According to MGGAC, Sn2SSe3 (Pmn2_1, #31) (remark: doubtful) has a me* of 0.39 m_e.
At the EV93 level, the (11-20) surface of LaScNi2Si2 (P-3m1) (8.2 Å film) shows a calculated bandgap of 0.00 eV.
At the rSCAN level, L12 Ni3Mn (Pm-3m, #221) shows a magnetization M of 1.37 μB per atom. In experiments on it, the saturation moment per atom is 1.02 μB (atomically ordered).
According to HSE06+D3(BJ), antimony incorporated on the tellurium sublattice (site 3 of 3) in 1T'-tantalum(IV) telluride (substitution level 1/18) has a DOS within ~0.4 eV of EF of 0.278 states/eV per atom.
According to DFT-r2SCAN, K2IrBr6 (potassium hexabromoiridate) (C2/m, #12) has a DOS within ~0.2 eV of EF of 0.554 states/eV per atom, a degree of spin polarisation around EF of -87.18 % and a max. atomic spin moment ms of 0.560 Bohr magnetons.
According to HSE12s, the GaInZn2Sr (100) surface (I4mm, #107) (8.8 Å thick layer) (remark: doubtful: it includes the strain energy of another functional's geometry) has a surface energy σ of 0.84 J/m2.
At the DFT-HSE06 level, the (11-20) surface of SrZnGa (P63/mmc) (9.1 Å film) shows a WF of 3.38 eV.
According to HISS, the In2TaTi3 (11-20) surface (P-3m1, #164) (9.3 Å thick layer) has a WF of 4.66 eV.